Simulation summary

Task: estimate the DFT-r2SCAN result for Zr at the Σ7 (21-30)[0001] symmetric tilt grain boundary in hcp Ru (one solute atom per 0.61 nm²) (remark: not checked against measurements; the host has moments that may be an artifact).
Answer: surface segregation energy from a substitutional site in bulk Ru, solute left at its as-cleaved site (negative if bound) -1.69 eV

Task: estimate the DFT-HSE06 result for a substitutional Si impurity at the Zr site (SiZr) in monoclinic ZrO2 (space group P21/c) (charge -1, spin 1/2, about C1 symmetry, nucleus: Zr with 7 O at 2.04 to 2.28 Å, 3.46 Å from the atom with the most spin) (remark: the isotropic part lacks core polarization).
Answer: b(⁹¹Zr) (axial hf coupling, A∥ = a + 2b) -1.19 MHz

Task: estimate the B2GP-PLYP-D3(BJ)//ωB97X-D3(BJ) result for the gas-phase ion-pair formation e⁻ + AlH2(OMe) → AlH(OMe)⁺ + H⁻ + e⁻ (remark: not checked against measurements).
Answer: thermochemical threshold Eth(0 K) 9.77 eV

Task: estimate the r2SCAN+rVV10 result for w-AlN:B with B at 4.17% of cation sites ((0001) film at +3% biaxial strain, one quasi-random Al46B2N48 cell, lowest unconstrained path found for polarization reversal in 48 formula units) (remark: not checked against measurements).
Answer: energy barrier for polarization reversal 75.1 meV per formula unit

Task: estimate the rev-vdW-DF2//r2SCAN+rVV10 result for the reaction Al(Me2amd)3* → Al(Me2amd)3(g) (Me2amd = N,N'-dimethylacetamidinate) at the added Al atom (originally bonded to 5 F) on α-AlF3(01-12) with an added AlF3 monomer (1.92 nm² cell) (remark: not checked against measurements; a state may be metastable).
Answer: E_des(etch product) 2.88 eV

Q: What does transition-state theory on optB88-vdW//r2SCAN+rVV10 give for the reaction O-H* + Hf(MeCp)2Me2 → O-Hf(MeCp)2Me* + CH4 (Hf(MeCp)2Me2 = dimethylbis(methylcyclopentadienyl)hafnium) at a full inhibitor layer of butanethiol (bound by BuSH + OH* → C4H9S* + H2O; 3.3 per nm²), less one molecule per cell, on a-HfO2 (6.7 OH/nm²) (1.19 nm² cell, gas at 10 Pa) (remark: not checked against measurements; one patch of a glass that a learned potential made; with estimated vibrations)?
A: The log10 of the net rate per site in s⁻¹ at 150 °C, ignoring competing reactions is 4.1, the log10 of the net rate per site in s⁻¹ at 250 °C, ignoring competing reactions is 3.5 and the log10 of the net rate per site in s⁻¹ at 350 °C, ignoring competing reactions is 2.6.

Q: What does DFT (LDA) give for LaScO3 (perovskite) ((001) film at -1% biaxial strain, space group P21/m, pseudocubic axes a ≤ b) (remark: the same calculation in r2SCAN+rVV10 missed its lab check; r2SCAN+rVV10 missed a lab check of how strain shifts anatase's soft mode)?
A: The soft-mode frequency along the a axis is 167 cm-1, the soft-mode frequency (E ∥ b) is 146 cm-1, the ω_soft (E ∥ c) is 167 cm-1, the soft-mode fraction of the ionic dielectric constant along a is 0.25, the fractional soft-mode contribution to ε_ion along b is 0.57 and the relative contribution of the soft mode to the lattice dielectric constant along c is 0.31.

Task: estimate the r2SCAN on r2SCAN+rVV10 geometries result for an isolated slab with 5 metal-atom layers built from bulk P42/nmc Hf0.5Zr0.5O2 in the (101) orientation (indexed on a 3.6 × 3.6 × 5.2 Å cell, Hf and Zr in alternate planes, with 3 H2O taken up on each face per 45 Å² cell) (remark: the same calculation in r2SCAN+rVV10 missed its lab check; it may have no barrier to the lower form; only metastable).
Answer: γ_surf (mean of both faces, relative to the crystal and free H2O at 0 K) -0.06 J/m² and ΔE_ads per H2O vs. the bare slab (exothermic if negative) -1.250 eV

Task: estimate the RPBE result for interstitial O at the coincidence interface of C54 TiSi2(001) with Ru(0001) (one solute atom per 0.79 nm², matched at 1:3 surface cells, rotated by 29.9°, Ru strained by 2% and 1.4%, with a the shortest axis and c the longest) (remark: the same calculation in r2SCAN missed its lab check; an idealized interface, with no sites tried inside the Ru; the conductor would break within itself first).
Answer: ΔW_sep per solute atom (Rice-Wang), solute on the TiSi2 fracture surface, negative for embrittlement -2.45 eV

Task: estimate the ωB97M-V/SMD//B3LYP-D4 result for Si-O bond breaking (Sn silicate cluster: Si(OH)3-OSn(OH)3, etchant: HF + H3O⁺, solvent: water) (3 further explicit waters, etchant at 1 mol/L, its parts already together, associative path) (remark: this method missed its lab check; includes the metal's uptake of water; the metal may hold too few waters; forms with a further bridge, which can be much lower, were left out).
Answer: E_elec(RC) rel. to isolated reactants -148.7 kJ mol⁻¹, TS1 electronic energy relative to infinitely separated reactants (Si-F bond forming, H transferring) -118.9 kJ mol⁻¹, electronic energy of the first intermediate (adduct) relative to the separated reactants -135.0 kJ mol⁻¹, ΔE(TS2, 2 H transfers) relative to separated reactants -118.6 kJ mol⁻¹, ΔE_elec of INT2 (adduct) vs. separated reactants -153.6 kJ mol⁻¹ and TS3 electronic energy (Si-O bond breaks, vs. free reactants) -140.9 kJ mol⁻¹

Task: estimate the DFT-r2SCAN result for a native Si interstitial (Si(i)) in TiSi (space group Pnma) (in an open site, not as a dumbbell, lowest such form found).
Answer: relaxation volume in a 96-site supercell 17.5 Å3 and Bader charge on the interstitial Si atom -1.00 e

Q: What does LAK on r2SCAN geometries give for an O atom (bonded to 1 In, 1 Ga and 1 Zn; 2.62 Å from the defect) at an O vacancy holding one H (charge +1; as H on metal; the missing O was bonded to 1 Ga and 2 Zn; nearest metals Zn at 1.9 Å, Zn at 2.1 Å, Ga at 2.1 Å, Zn at 2.8 Å and In at 3.3 Å) in InGaZnO4 (amorphous) (remark: such values missed their lab check; a learned potential made the glass; includes a lasting rearrangement of the glass)?
A: The ¹⁷O quadrupole coupling constant (C_Q) is 4.59 MHz.

Q: What does a mean-field microkinetic model on rev-vdW-DF2 (worse than guessing on published processes) give for CoAl thermal ALD on Al/Co-terminated CoAl(110) using Co(CO)3(NO) followed by AlH3(N(CH3)3) (doses: 10 Pa for 2 s then 100 Pa for 10 s, with 5 s purges) (remark: this model missed its lab check; growth from the precursor alone may be false; the model has no sink for the precursor's carbon, so any that stays limits growth; saturation is unsure, as dense layers rebuild the surface; the cycles deposit an excess of the co-reactant's metal, off the film's composition, with solid Al2O3 favoured; the co-reactant alone keeps depositing its own metal)?
A: The net Al loading per cycle at T = 300 °C is 240000 atoms/nm² and the net Co loading per cycle at T = 300 °C is 0.27 atoms/nm².

Q: What does r2SCAN+SOC give for Lu3BC3 (space group Cmcm) (r2SCAN structure, axes a < b < c)?
A: The mean Fermi velocity vF is 4.72 ×10⁵ m/s.

Task: estimate the transition-state theory on optB88-vdW//r2SCAN+rVV10 (no better than guessing on published processes) result for the initial uptake of (cyclopentadienyl)trimethoxohafnium after the inhibitor aniline (100 Pa; a full layer wherever it stays) on bare tungsten(110) versus amorphous SiO2, OH coverage 4.1 nm⁻² (precursor at 10 Pa) (remark: r2SCAN+rVV10 missed its lab check on sticking probabilities; first steps on ideal surfaces, not a film's selectivity; one patch of a glass that a learned potential made; the slab has a lower form; this approach missed its lab check on selectivity; uptake on W(110) is rough).
Answer: base-10 logarithm of the uptake rate on W(110) relative to SiO2 at 150 °C -3.9, base-10 logarithm of the uptake rate on W(110) relative to SiO2 at 250 °C -5.3 and base-10 logarithm of the uptake rate on W(110) relative to SiO2 at 350 °C -6.2

Q: What does scalar-relativistic r2SCAN give for an isolated pair of neutral Cr and Br atoms (lowest electronic state found, spin-unrestricted)?
A: The number of excess majority-spin electrons at a distance of 0.6 Å is 1, the number of excess majority-spin electrons at a distance of 0.7 Å is 3, the number of excess majority-spin electrons at a distance of 0.8 Å is 3, the number of excess majority-spin electrons at a distance of 0.9 Å is 3, the number of excess majority-spin electrons at a distance of 1 Å is 3 and the number of excess majority-spin electrons at a distance of 1.1 Å is 5.

Q: What does RPBE at r2SCAN's lattice give for a H–S defect pair (H(i)–S(N)) in GaN (charge 0, Cs symmetry)?
A: The length of the shortest H–Ga bond at the defect center is 1.631 angstrom.

Task: estimate the r2SCAN+rVV10 with HSE06 band edges result for a substitutional Zr impurity at the Mo site (ZrMo) in 2H-MoSe2.
Answer: lower end of the stable charge-state range -2 e

Task: estimate the r2SCAN+rVV10 result for the reaction B(CH3)3(g) → B(CH3)2* + CH3* (dissociative adsorption) at two neighbouring atoms of a step's edge (bare Si and bare Si) on stepped (000-1) surface of 4H-SiC (bilayer step height), all other surface sites capped by H (2.62 nm² cell).
Answer: zero-point energy correction to the activation energy from the adsorbed state -0.03 eV

Task: estimate the r2SCAN+rVV10//rev-vdW-DF2 result for *Si2H6 → *SiH3SiH2 + *H on (CH3)3CN*-precovered Mo(110), 2.9 (CH3)3CN* nm⁻² (1.75 nm² cell) (remark: the same calculation in rev-vdW-DF2 missed its lab check on clean surfaces' barriers; the saddle is mainly another motion than the bond's breaking).
Answer: ETS relative to the gas-phase reactant -0.07 eV

Q: What does RPBE give for SiO2 (space group P3121) (α-quartz structure, in shear on (01-11) along [-12-1-3], other stresses relaxed) (remark: not checked against measurements; another distortion may set in much earlier; the indices depend on the axes' setting, which may be turned 180° about c from the usual one; the crystal gives way abruptly)?
A: The engineering shear strain at peak shear stress is 33.2 %.

Task: estimate the DFT-r2SCAN result for the H interstitial (H(i)) in bixbyite Y2O3 (charge +1, C1 symmetry, local vibrational mode: the 2nd highest of 3, a bend or wag of H across its bond to O).
Answer: harmonic frequency ω 1017 cm-1, harmonic vibrational frequency of the deuterated defect (H → D) 740 cm-1 and ω_harm (¹⁶O→¹⁸O, one O at 0.99 Å from defect H) 1015 cm-1

Q: What does r2SCAN + T-matrix and Boltzmann transport give for a substitutional Be impurity at the B site (BeB) in cubic BAs (space group F-43m) (charge -1, no free-carrier scattering, 1e20 defects/cm³) (remark: this method missed its lab check on dopants that give free carriers)?
A: The mean phonon relaxation rate due to defect scattering at 1.5 THz is 0.057 ns⁻¹, the mean phonon relaxation rate due to defect scattering at 2 THz is 0.19 ns⁻¹, the mean phonon relaxation rate due to defect scattering at 3 THz is 1.2 ns⁻¹, the mean phonon relaxation rate due to defect scattering at 4 THz is 8.7 ns⁻¹, the mean phonon relaxation rate due to defect scattering at 6 THz is 29 ns⁻¹ and the mean phonon relaxation rate due to defect scattering at 8 THz is 21 ns⁻¹.

Q: What does ωB97M-V with measured sublimation enthalpies and rev-vdW-DF2's formation energy of the solid give for MoCl4(g) + 12 SiHCl3(g) → MoSi2(s) + 10 SiCl4(g) + 6 H2(g) (remark: this method missed its lab check)?
A: The ΔrH(298 K) is -5.07 eV.

Q: What does transition-state theory on rev-vdW-DF2//r2SCAN+rVV10 give for the ligand transfer O* + SOCl2 → O-SOCl* + Cl*, which hands Cl to a top Ti atom (originally bonded to 5 O) on bare rutile-phase TiO2(110) slab (1.15 nm² cell) (remark: not checked against measurements; sensitive to the slab's thickness)?
A: The log10 of the pseudo-first-order rate constant in s⁻¹ per free site, from the gas at 1 Torr and 350 °C is 4.5, the log10 of the unimolecular rate constant in s⁻¹ at 150 °C, adsorbed state to transition state is 9.9, the log10 of the unimolecular rate constant in s⁻¹ at 250 °C, adsorbed state to transition state is 10.4 and the log10 of the unimolecular rate constant in s⁻¹ at 350 °C, adsorbed state to transition state is 10.6.

Task: estimate the HSE06 at r2SCAN's lattice result for a substitutional C impurity at the Al site (CAl) in corundum (Al2O3) (charge +1, C3 symmetry, local vibrational mode: the highest of 2, 2-fold degenerate) (remark: its lab check passed, but had no case like this).
Answer: harmonic frequency ω 1442 cm-1

Task: estimate the r2SCAN+rVV10 result for Mo5/Al(111) (lowest flat-lying form).
Answer: shortest Mo-Mo distance in the cluster 2.27 angstrom, d_min to surface Al 2.54 angstrom, total Hirshfeld spin moment of the cluster 0.4 μ_B and binding energy of the cluster to the surface, relative to the free cluster in the same frozen geometry (positive if bound) 11.31 eV

Q: What does DFT-PBEsol give for the band of the N-H stretch of hydrogen-bonded NH bonded to Hf and Si (one mode per cell) at the reacting site after the step N-H* + HfCp(NMe2)3 → N-Hf(C5H5)(NMe2)2* + HNMe2 on β-Si3N4(0001) surface terminated with 6.0 NH2 and 6.0 NH per nm² (1.5 nm² cell) (remark: such values missed their lab check in r2SCAN+rVV10; the product may have lower forms)?
A: The harmonic frequency ω is 3172 cm-1.

Q: What does DFT (LDA) give for wurtzite AlN with B on 8.33% of the cation sites and Gd on 8.33% of the cation sites (stress-free, one quasi-random Al40B4Gd4N48 cell, single domain) (remark: not checked against measurements)?
A: The stiffness coefficient C11 is 339 GPa, the stiffness coefficient C12 is 139 GPa, the stiffness coefficient C13 is 125 GPa, the stiffness coefficient C33 is 330 GPa and the stiffness coefficient C44 is 96 GPa.

Q: What does PBE0-D3(BJ)//ωB97X-D3(BJ) give for the gas-phase dissociative ionization e⁻ + Ir(C5Me5)(CO)2 → Ir(CO)2 + C5Me5⁺ + 2 e⁻ (remark: not checked against measurements)?
A: The thermochemical threshold Eth(0 K) is 10.84 eV.

Q: What does B2GP-PLYP-D3(BJ)//ωB97X-D3(BJ) give for the F⁻ + InF2·THF channel in gas-phase DEA to the adduct InF3·THF (thf: tetrahydrofuran) (remark: not checked against measurements)?
A: The thermochemical threshold Eth(0 K) is 1.35 eV.

Task: estimate the DFT-r2SCAN result for a vacancy of Al in zinc-blende AlAs (space group F-43m) (charge -3) (remark: such values missed their lab check).
Answer: initial-state As 3d BE shift vs. the perfect crystal (avg. of 4 atoms, 2.2 Å from defect center) -1.71 eV